## a-SiO2 with an OH site density of 4.1 sites/nm², reaction O-[C6H15Si]* + HfCp(NMe2)3 → O-Hf(C5H5)(NMe2)2* + [C6H15Si]NMe2 (HfCp(NMe2)3 = (cyclopentadienyl)tris(dimethylamido)hafnium) at a full inhibitor layer of butyl(dimethylamino)dimethylsilane (bound by SiMe2(nBu)(NMe2) + H* → SiC6H15* + C2H7N; 2.1 per nm²), less one molecule per cell,, 1.45 nm² cell, gas at 10 Pa
transition-state theory on r2SCAN+rVV10 results
remark: not checked against measurements; from a constrained structure, not a true saddle; one patch of a glass that a learned potential made; the slab has a lower form; with estimated vibrations
log10 of the pre-exponential factor for the reaction from the adsorbed state in s⁻¹ at 250 °C: 11.7
log k (base 10, k in s⁻¹) for the surface reaction from the adsorbed state at 250 °C: -6.1